## NaSrP (P-62m), at 300 K
r2SCAN+rVV10 results
median heat-carrier MFP: 33 nm
thermal-conductivity-weighted median phonon group velocity: 2.8 km s⁻¹
κ-weighted median phonon relaxation time: 9.8 ps

## BiInO₃ (R3c), at 300 K
DFT-r2SCAN results
median heat-carrier MFP: 40 nm
thermal-conductivity-weighted median phonon group velocity: 2.1 km s⁻¹
κ-weighted median phonon relaxation time: 18 ps

## Gd₃Au₃Bi₄ (I-43d), at 600 K
r2SCAN+rVV10 results
median heat-carrier MFP: 23 nm
thermal-conductivity-weighted median phonon group velocity: 1.6 km s⁻¹
κ-weighted median phonon relaxation time: 15 ps

## Tl2B2Se7 (C2/c), at 300 K
r2SCAN+rVV10 results
median heat-carrier MFP: 15 nm
thermal-conductivity-weighted median phonon group velocity: 1.3 km s⁻¹
κ-weighted median phonon relaxation time: 12 ps

## SrAl₂TeO₆ (C2/c), at 300 K
DFT-r2SCAN results
median heat-carrier MFP: 37 nm
thermal-conductivity-weighted median phonon group velocity: 3.0 km s⁻¹
κ-weighted median phonon relaxation time: 13 ps

## Sc₂VMoO₆ (R3), at 300 K
r2SCAN+U results
median heat-carrier MFP: 61 nm
thermal-conductivity-weighted median phonon group velocity: 3.8 km s⁻¹
κ-weighted median phonon relaxation time: 12 ps

## Sr6Te5Se (C2/m), at 600 K
r2SCAN+rVV10 results
median heat-carrier MFP: 16 nm
thermal-conductivity-weighted median phonon group velocity: 1.8 km s⁻¹
κ-weighted median phonon relaxation time: 8.3 ps

## Sr₂NiTeO₆ (P2₁/c), at 600 K
r2SCAN+U results
median heat-carrier MFP: 3.6 nm
thermal-conductivity-weighted median phonon group velocity: 2.6 km s⁻¹
κ-weighted median phonon relaxation time: 1.4 ps